First-principles data

Within a hydrogen-like model (on r2SCAN+rVV10's band mass), a substitutional Cl impurity at the Se site in rhombohedral ordered ZnTe<sub>0.25</sub>Se<sub>0.75</sub> (space group R3m, #160) (remark: a hydrogen-like estimate) is found to have a defect's donor level by HSE06, below the conduction-band bottom of 0.02 eV and a defect's deepest level by HSE06, from the nearer band edge of 0.02 eV.
Within r²SCAN, the (110) surface of Cu3GeS4 (space group I-42m) is found to have a surface energy of 0.58 J/m2.
A (111)-oriented surface of L12 Pd<sub>3</sub>Au (slab: large) was studied in RPBE, where its adsorption energy of O by RPBE equals 1.46 eV.
Within r2SCAN+rVV10, monoclinic Cu<sub>2</sub>GeTe<sub>2</sub>S (space group Cc, #9) is found to have a density of 5.75 g/cm³, an energy above competing phases of 69 meV/atom and a cohesive energy of 3.55 eV/atom.
Within an optimally tuned hybrid (PBE-based), monoclinic CsAsSe<sub>3</sub> (space group P2<sub>1</sub>, #4) is found to have a tuned share of exact exchange at short range of 34.5 % and a spread of the Wannier function that it's tuned on of 2.74 Å².
rhombohedral Bi<sub>2</sub>Te<sub>3</sub> (space group R-3m, #166) was studied in HSE06+D3, where its theoretical least direct gap equals 0.63 eV, its theoretical band gap with spin-orbit coupling equals 0.17 eV, its density equals 8.21 g/cm³ and its energy above competing phases equals -64 meV/atom. Experimentally, it has a smallest direct gap of 0.18 eV, a band gap of 0.15 eV (0 K) and a density of 7.5 g/cm³ (solid at its melting point).
The (010) surface of NaErTi2O6 (space group Pmn21) was studied in r²SCAN (remark: 4f levels left out), where its ionization potential equals 6.94 eV.
Within HSE06, monoclinic DyHfF<sub>7</sub> (space group P2<sub>1</sub>, #4) (remark: 4f levels left out) is found to have a theoretical least direct gap of 9.21 eV.